Task: estimate the r2SCAN meta-GGA result for calcite lutetium orthoborate.
Answer: density-of-states mass of the electrons 0.48 mₑ, density-of-states mass of the holes 3.50 mₑ, electrons' least distance to the next band, among the states near their edge 1.18 eV, electron mass in the lightest direction 0.46 mₑ, electron mass in the heaviest direction 0.50 mₑ and distance from the electrons' edge to the other spin's 0.00 eV

Q: What does r²SCAN+rVV10 give for Cu₇Te₄ [No. 164]?
A: The formation energy is -0.07 eV/atom.

Q: What does r2SCAN meta-GGA give for δ1-lithium zinc orthophosphate(201) (remark: may be polar)?
A: The surface energy is 0.77 J/m2.

Q: What does r2SCAN meta-GGA give for Fe₁₃Pt₃(013) [No. 38]?
A: The surface energy is 2.28 J/m2.

Task: estimate the r2SCAN meta-GGA result for CaFeOSe(013) [No. 62].
Answer: ionization potential 3.75 eV

Q: What does Boltzmann equation in PET-OMat, on a structure that the potential relaxed and DFT didn't give for BeGa2O4 [Pnma] (temperature: 300)?
A: The share of the lattice thermal conductivity that is tunnelling between modes at 300 K by the Boltzmann equation in a learned potential is 6.00 %, the share of the heat-carrying phonons' scattering that is by four-phonon collisions at 300 K by the Boltzmann equation in a learned potential is 7.0 %, the free path beyond which half of the heat is carried at 300 K by the Boltzmann equation in a learned potential is 37.1 nm, the lattice thermal conductivity along a at 300 K by the Boltzmann equation in a learned potential is 5.39 W/(m K), the lattice thermal conductivity along b at 300 K by the Boltzmann equation in a learned potential is 8.34 W/(m K) and the lattice thermal conductivity along c at 300 K by the Boltzmann equation in a learned potential is 10.27 W/(m K).

Task: estimate the r²SCAN+rVV10 result for NbNi2Te3 [P21/m].
Answer: formation energy -0.42 eV/atom

Task: estimate the r²SCAN+U result for MgFeGe₂O₆ [No. 15].
Answer: formation energy -2.11 eV/atom

Q: What does r²SCAN+rVV10 give for the (11-20) surface of LaGaGeH [P3m1]?
A: The surface energy is 0.70 J/m2.

Q: What does r2SCAN meta-GGA give for gallium(III) antimonide (carriers: holes, per-atom: 0.1)?
A: The superconducting temperature with 0.1 holes per atom in r2SCAN is 0.0 K, the superconducting temperature by anisotropic theory with 0.1 holes per atom in r2SCAN is 0.0 K, the electron-phonon coupling λ with 0.1 holes per atom in r2SCAN is 0.31 and the logarithmic mean energy of the phonons that couple with 0.1 holes per atom in r2SCAN is 13.4 meV.
In the lab, GaSb (phase not stated) shows a superconducting temperature of 4.24 K (annealed, metallic superconducting form).

Q: What does r2SCAN meta-GGA give for Ca3MgSe4 [P4/mmm]?
A: The shear modulus is 37 GPa and the Young's modulus is 91 GPa.

Q: What does GGA-PBEsol give for Hf₃Co₂In₃(11-21) [No. 189] (without spin polarization)?
A: The surface energy is 1.64 J/m2.